DFT results

LAK on r2SCAN geometries gives an In atom (neighbours O at 2.04, 2.05, 2.07 and 2.14 Å; nearest metal In at 3.38 Å; 2.38 Å from the defect) at an O vacancy (charge +1; the missing O was bonded to 4 In; nearest metals In at 2.0 Å, In at 2.3 Å, In at 2.4 Å, In at 2.8 Å and In at 4.0 Å) in am-In$_2$O$_3$ (remark: a learned potential made the glass; it may ionize in a larger cell; this form is never the stable one in HSE06) a s-projected atomic spin population (PAW sphere) of 0.002 electrons, a p-projected spin density integrated over the atomic PAW sphere of 0.000 electrons and an on-site d spin population (PAW sphere) of 0.003 electrons. HSE06 ΔSCF on r2SCAN+rVV10 geometries predicts that a surface N atom (bonded to 2 H and Si, and to Si of the adsorbate; 0.9 Å below the adsorbate-free surface's top heavy atom) beside intact adsorbed SiH2Cl2 on Si$_3$N$_4$ (amorphous, 4.3 NH$_2$ + 4.3 NH per nm²) (areal coverage of 0.86 per square nanometer) (remark: its lab check passed, but had no case like this; one small patch, and a learned potential made the glass; the surface is metastable, as it has a lower form) has a N 1s core-level binding energy (CLBE, from the surface's pre-adsorption vacuum level, aligned to one measured peak) of 403.34 eV and a N 1s core-level shift with respect to the substrate line of 2.26 eV. RPBE on r2SCAN+rVV10 geometries gives a shorted FeCAP made of (001)-oriented Pca21 Hf$_{0.5}$Zr$_{0.5}$O$_2$ and Mo(110) electrodes (8 cation planes thick, ordered alloy, bcc Mo strained to fit the film, abrupt single-domain model, polarization counted from cubic fluorite, with Ta in place of all the outermost cations and 1/2 O added for each outermost cation at its top interface, polarized toward the top interface) (remark: the same calculation in HSE06 missed its lab check) a Schottky barrier for electrons Φ$_{Bn}$ (P away from the contact) of 1.45 eV, an electron barrier height for polarization directed toward the interface of 1.07 eV, a φ$_{Bp}$ at the interface where P points from the electrode into the film of 2.70 eV and a φ$_{Bp}$ at the interface where P points from the film into the electrode of 3.09 eV. HSE06 on r2SCAN+rVV10 geometries predicts that polar orthorhombic (Pca21) Hf0.5Zr0.5O2 with Y on 6.25% of the cation sites and compensating vacancies on 1.56% of the O sites (stress-free, one quasi-random Hf15Zr15Y2O63 cell, uniform polarization reversal with the polar and spacer layers swapping roles) (remark: not checked against measurements) has an activation barrier for ferroelectric switching of 46.0 meV per formula unit. r2SCAN gives polar orthorhombic (Pca21) ZrO$_2$ with Ge on 6.25% of the cation sites (Zr$_{30}$Ge$_2$O$_{64}$ SQS supercell, one configuration, matched to the polar phase's (111) plane at +1% biaxial strain, own lowest-energy orientation) (remark: not checked against measurements) a shortest lattice parameter of the pseudocubic cell of 5.062 Å, a b$_{pc}$ (a$_{pc}$ ≤ b$_{pc}$ ≤ c$_{pc}$) of 5.088 Å and a longest pseudocubic lattice parameter of 5.350 Å. r2SCAN+rVV10 predicts that polar orthorhombic (Pca21) ZrO2 with Sr on 6.25% of the cation sites and compensating vacancies on 3.12% of the O sites, with the dopants filling adjacent cation planes in turn, normal to the polar phase's c axis (stress-free, Zr30Sr2O62 cell, uniform polarization reversal with the polar and spacer layers swapping roles) has an average anion displacement relative to the cations of 0.504 Å and a path-averaged Z* per anion of -1.97 e. DD-RSH-CAM predicts that Nb on Zr's site in ZrO2 (P42/nmc) (remark: this method missed its lab check) has a max. stable charge state q of 1 e and a minimum stable charge q$_{min}$ of -1 e. r2SCAN+rVV10 gives one Kr atom in SiO$_2$ (amorphous, Si:OH = 6:1, model formula Si$_{36}$O$_{75}$H$_6$) (energetically preferred site in one glass model, centered 3.26 Å from the nearest atom of the unperturbed network, closest approach Kr–O at 3.29 Å) (remark: not checked against measurements; the glass is a bond-switching model) a solution energy (relative to the free gas, negative if bound) of -0.30 eV and a zero-point correction to the dissolution energy of 0.01 eV. PBE0-D3(BJ) on r2SCAN+rVV10 geometries gives the reaction Hf-O + H2 → Hf-H + H-O of one molecule with one Hf-O bond in amorphous HfSiO4 (at one 2.07 Å bond picked as typical, with the attacked Hf bonded to 6 O, and the leaving O to 1 Si and 2 Hf at angles of 100° and 141° to the bond) (remark: the same calculation in r2SCAN+rVV10 missed its lab check on reaction energies; a learned potential made the glass; other bonds change too; the search is unsure in glasses with a metal; the attacked bond doesn't fully break) a net reaction energy E$_{rxn}$ (reference: molecule in vacuum and empty glass matrix, negative values favorable) of 1.29 eV. LC-ωPBE-D3(BJ)/SMD//B3LYP-D4 gives Si–O bond cleavage in Si(OH)$_2$F-OSi(OH)$_3$ (SiO$_2$ cluster model) by HF with H$_3$PO$_4$ in aqueous solution (3 additional explicit water molecules, 1 M preassociated etchant, associative pathway) (remark: this method missed its lab check) a relative Gibbs energy of the pre-reactive complex (25 °C, separated reactants as zero) of 22.2 kJ mol⁻¹, a ΔG at 25 °C from the separated reactants to the first transition state (Si–F bond formation with hydrogen transfer) of 46.1 kJ mol⁻¹, a Gibbs energy change from the separated reactants to the first intermediate (adduct) at 25 °C of 24.2 kJ mol⁻¹, a relative free energy of the second transition structure (H transfer) at 25 °C, with the sum of the isolated reactants set to zero of 47.9 kJ mol⁻¹, a Gibbs energy ΔG of the 2nd intermediate (addition complex) relative to the infinitely separated reactants at 25 °C of 44.9 kJ mol⁻¹ and a free energy of the product complex with respect to the isolated reactants at 25 °C of 16.7 kJ mol⁻¹. r2SCAN on HSE06 geometries predicts that the hydrogen–vacancy complex (H$_\text{i}$–Va$_\text{O}$) in alpha-Al$_2$O$_3$ (charge 0, spin 1/2, about C1 symmetry, nucleus: O with 4 Al at 1.80 to 2.02 Å, 2.02 Å from the atom with the most spin) (remark: this charge is never the stable one) has a ¹⁷O nuclear quadrupole coupling e²Qq/h of 2.00 MHz and an integrated spin magnetization in the atom's Voronoi volume of 0.083 electrons. ωB97M(2)//PBE0-D3(BJ) gives the gas-phase reaction BMe2(OSiH3) → BMe2 + OSiH3 (remark: not checked against measurements) a BDE_298 of 629.2 kJ mol⁻¹. a collision-limit estimate on r2SCAN-D4//PBE0-D3(BJ) predicts that the gas-phase reaction TiF(OMe)3 → Ti(OMe)3 + F (remark: not checked against measurements) has a log10 k$_∞$ (s⁻¹), upper bound, 200 °C of -45.8, a log10 k$_∞$ (s⁻¹), upper bound, 300 °C of -34.4 and a log10 k$_∞$ (s⁻¹), upper bound, 400 °C of -26.5. HSE06 predicts that LaNiSi (I4$_1$md, #109) (cell and coordinates from the r²SCAN meta-GGA) has a Sharvin conductance per unit area through the (001) plane of 0.246 ×10¹⁵ S/m², a Sharvin conductance per unit area through the (100) plane of 0.380 ×10¹⁵ S/m², a Sharvin conductance per unit area through the (110) plane of 0.421 ×10¹⁵ S/m², a Sharvin conductance per unit area through the (101) plane of 0.377 ×10¹⁵ S/m² and a Sharvin conductance per unit area through the (111) plane of 0.416 ×10¹⁵ S/m². PBEsol predicts that polar orthorhombic HfO$_2$ (space group 29) with cation-site Gd at 12.5% and compensating O vacancies on 3.12% of the O sublattice (biaxially strained (-2%) (001) film, one Hf$_{28}$Gd$_4$O$_{62}$ special quasi-random supercell, monodomain state, direction 1 the long axis and direction 3 the polar axis, with P measured from fluorite) (remark: not checked against measurements; functionals disagree widely) has an effective piezoelectric coefficient d$_{33}$,f of a clamped film along the film normal of -1.03 pm/V. DD-PBE0 predicts that an interstitial O2 molecule in amorphous In-Ga-Zn oxide (In:Ga:Zn = 1:2:1) (at a site beside a void where it rests at charge 0 as a triplet O2 molecule, with O bonded to no metal, and O bonded to no metal) (remark: a learned potential made the glass; not checked against measurements, and a related check on crystals missed; one site in one model) has a (0/2−) level's depth below the conduction band minimum of 0.85 eV, a (0/−) level's depth below the conduction band minimum of 1.01 eV and a (−/2−) level's depth below the conduction band minimum of 0.69 eV. HSE06 predicts that lithium interstitial migration in ordered Hf$_{0.5}$Zr$_{0.5}$O$_2$ (Pc, #7) (an ordered alloy, path: the lowest for long-range travel along one line, charge +1) (remark: a rival form or path lies close; not checked against measurements) has an activation volume for migration (positive when the barrier increases with pressure) of 0.1 Å^3, a strain derivative of the migration barrier for biaxial strain in the (001) plane (tensile positive) of -2 meV/% and a strain derivative of the migration barrier for uniaxial stress along [100] (tensile strain positive) of -7 meV/%. HSE06 gives V_O defect in the interface region of a-ZrO$_2$ on a-SiO$_2$ (interface 1, depth 2.7 Å into a-ZrO$_2$, 3 zirconium neighbors) (remark: one site in one model; shallow levels aren't counted; includes a wider rearrangement of the stack; a lower structure may be missing) a stable charge state q at E$_F$ = E$_V$ (amorphous ZrO$_2$) of 2 e and a stable charge state with the Fermi level at the conduction band minimum of a-ZrO$_2$ of 0.00 e. ωB97M(2) with measured sublimation enthalpies predicts that the reaction Ru(dmbd)(CO)3(g) + 15/2 O2(g) → Ru(s) + 9 CO2(g) + 5 H2(g) (dmbd: 2,3-dimethylbutadiene) (remark: the same calculation in ωB97M-V missed its lab check) has a Δ$_r$H(298 K) of -30.89 eV. transition-state theory with Eckart tunneling on PW6B95-D3(BJ)//ωB97X-D3(BJ) (ωB97X-V for some structures) predicts that the gas-phase silylation MoO2(acac)2 + SiH4 → MoO2(SiH3)(acac) + Hacac (Hacac: acetylacetone (enol), acac: acetylacetonate) (remark: not checked against measurements) has a log10 k$_{HPL}$ at 100 °C (k in cm³/molecule/s) of -40.3, a log10 k$_{HPL}$ at 200 °C (k in cm³/molecule/s) of -34.7, a log10 k$_{HPL}$ at 300 °C (k in cm³/molecule/s) of -30.9 and a log10 k$_{HPL}$ at 400 °C (k in cm³/molecule/s) of -28.3. r2SCAN+rVV10 predicts that paired Al_Zr and V_O at the 180° DW on (100) in o-ZrO$_2$ (Pca2_1) (with the tetragonal pattern reversed and the polar layers in register, charge +1, defect at (0, 0, 0) and (0.25, -0.25, -0.25) of the non-polar parent's cell, 3-fold O site, one defect per 51 Å² of wall, wall moving with oxygen crossing the cation plane) (remark: not checked against measurements) has an activation energy for motion of an equal area of pristine domain wall of 0.077 eV. transition-state theory on r2SCAN+rVV10 predicts that the reaction O-H* + HfCl4 → O-HfCl3* + HCl at a full inhibitor layer of pyridine (bound by pyridine + H* → C5H6N*; 1.4 per nm²), less one molecule per cell, on amorphous TiO$_2$ with 4.1 OH per 100 Å² of surface (supercell area 1.46 nm², p$_{gas}$ = 10 Pa) (remark: not checked against measurements; one patch of a glass that a learned potential made; with estimated vibrations) has a lg(k$_{des}$/s⁻¹) for gaseous product desorption, T = 250 °C of 12.2 and a log10 of the reaction probability per surface collision at 250 °C of 0.0. HSE06 on r2SCAN geometries predicts that an O atom (bonded to 1 In, 1 Ga and 2 Zn at 1.89 to 2.29 Å) in a-InGaZnO$_4$ at a low density of 4.75 g/cm³ (quenched, defect-free, sample ID 7) (remark: such values missed their lab check; a learned potential made the glass; the sign means little, as η is near 1) has a nuclear quadrupole coupling constant C_Q of ¹⁷O of 1.77 MHz. r2SCAN+rVV10 predicts that polar orthorhombic (Pca21) HfO2 with Sr on 3.12% of the cation sites and compensating vacancies on 1.56% of the O sites ((111) film at +2% biaxial strain, one quasi-random Hf31SrO63 cell, uniform polarization reversal with the polar and spacer layers swapping roles) (remark: another path to the same state is lower) has a volume per cation at the transition state of 35.54 Å^3 and a calculated band gap (at the transition state) of 4.29 eV. HSE06 ΔSCF on r2SCAN+rVV10 geometries gives a Cl atom (in Cl3Hf; bonded to Hf; Cl-Hf 2.36 Å) of the adsorbed product of the step O-H* + HfCl4 → O-HfCl3* + HCl on GaAs(110), with one OH on each top Ga and one H on each top As (coverage 0.74 per nm²) (remark: its lab check passed, but had no case like this; the surface is metastable, as it has a lower form; the product may have lower forms) a Cl 2p3/2 core-level binding energy (CLBE, from the surface's pre-adsorption vacuum level, aligned to one measured peak) of 203.14 eV. transition-state theory on ωB97M-V//r2SCAN+rVV10 predicts that the reaction O-H* + Ru(chd)(CO)3 → O-Ru(CO)3(chd·H)* (Ru(chd)(CO)3 = tricarbonyl(1,3-cyclohexadiene)ruthenium) at a full inhibitor layer of (dimethylamino)trimethylsilane (bound by SiMe3(NMe2) + H* → SiC3H9* + C2H7N; 0.7 per nm²) on SiOCH model surface of methylated a-SiO$_2$ (2.8 Si-CH$_3$/nm², 1.4 OH/nm²) (supercell area 1.45 nm², p$_{gas}$ = 10 Pa) (remark: not checked against measurements; from a constrained structure, not a true saddle; one patch of a glass that a learned potential made; the slab may have a lower form; with estimated vibrations) has a log k (base 10, k in s⁻¹) for the surface reaction from the adsorbed state at 250 °C of -27.4. r2SCAN gives (111) cleavage through a layer of substitutional Cr on Cu sites in Cu (Fm$\bar{3}$m, #225) (Cr areal density 4.52 nm⁻², i.e. 1 per 4 in-plane primitive cells, uncharged cell, interlayer spacing 2.06 Å at the cut) a decohesion stress at 0.25 Å opening without atomic relaxation of 18.3 GPa, a decohesion stress at 0.45 Å opening without atomic relaxation of 21.9 GPa, a decohesion stress at 0.5 Å opening without atomic relaxation of 22.1 GPa, a decohesion stress at 0.65 Å opening without atomic relaxation of 21.2 GPa, a decohesion stress at 0.9 Å opening without atomic relaxation of 17.8 GPa and a decohesion stress at 1.4 Å opening without atomic relaxation of 10.7 GPa. r2SCAN gives a Ga atom (bonded to 4 O; 2.84 Å from the defect) at an O vacancy holding two H (charge +2; as one H on metal and a hydroxyl; the missing O was bonded to 1 In and 2 Ga; nearest metals In at 1.8 Å, Ga at 1.8 Å, Ga at 2.7 Å, Ga at 2.9 Å and Ga at 3.5 Å) in amorphous In-Ga mixed oxide with a molar In-to-Ga ratio of 3:1 (remark: not checked against measurements; a learned potential made the glass; without the cell's charged background, about 0.2 eV higher per unit of positive charge; with the core hole its sign may differ) an initial-state gallium 1s core-electron binding energy minus its mean value in the film without defects of 0.06 eV and an initial-state gallium 1s core-electron binding energy minus that of the same atom without the defect of 0.28 eV. r2SCAN+rVV10//rev-vdW-DF2 predicts that CH3 adsorbed on Al/Rh-terminated RhAl(110) precovered with 7.9 CH3 per nm² (surface cell area 1.01 nm²) (remark: the same calculation in rev-vdW-DF2 missed its lab check on clean surfaces) has an adsorbate binding energy (negative = attractive) of -1.11 eV and a change in adsorbate binding energy from the clean surface (positive = weakened, negative = strengthened) of 0.80 eV. HISS gives interstitial O near the interface of amorphous HfO2 on amorphous InGaZn4O7 (1.2 Å into the amorphous HfO2 from interface 1, bonded to 2 O at charge +2, bonded to 2 Hf + 1 Zn at charge -2) (remark: one site in one model; the defect moves or rebonds away from this site; its depth differs with its charge; the same calculation in HSE06 missed its lab check) an effective correlation energy U_eff at charge state +1 of -1.27 eV. scalar-relativistic r2SCAN gives the isolated neutral F–Hg diatomic system (lowest of the calculated electronic states) an energy of the next electron configuration found above the lowest at 0.25 Å separation of 0.22 eV, an energy of the next electron configuration found above the lowest at 0.3 Å separation of 0.21 eV, an energy of the next electron configuration found above the lowest at 0.35 Å separation of 0.29 eV, an energy of the next electron configuration found above the lowest at 0.4 Å separation of 0.69 eV, an energy of the next electron configuration found above the lowest at 0.6 Å separation of 0.30 eV and an energy of the next electron configuration found above the lowest at 0.7 Å separation of 0.44 eV. r2SCAN with semicore states predicts that an In atom (bonded to 6 O at 2.08 to 2.41 Å) in amorphous In-Zn oxide (In:Zn = 1:3) (defect-free, quenched sample 4) (remark: such values missed their lab check, which had only other elements; a learned potential made the glass) has a ¹¹⁵In NQCC (C_Q) of 117 MHz.